Calculated properties

orthorhombic Nb4CN3 (space group Pmm2, #25); r2SCAN; ρ: 8.032 g/cc; average nearest-neighbor distance: 2.230 Å; lattice parameter a: 2.864 Å; b-axis length: 5.963 Å; unit cell dimension c: 5.154 Å; ⟨dNN⟩ (Nb site, 6-fold coordination): 2.238 Å
tetragonal LaNiGa3 (space group I-4m2, #119); LAK (remark: doubtful: it includes the strain energy of another functional's geometry); E_f: -0.57 eV per atom